Simulation summary

r2SCAN meta-GGA run on CaPdAl6(100) surface (No. 123) finished: specific surface energy = 1.17 J m⁻²
r2SCAN meta-GGA run on KErS2(0001) surface (No. 166) finished: specific surface energy = 0.60 J m⁻²
r2SCAN+rVV10 run on Ba4InN2(111) surface (No. 12) finished: specific surface energy = 0.29 J m⁻²
r2SCAN meta-GGA run on W4ReB2P (I4/mcm), (001) surface finished: specific surface energy = 2.33 J m⁻²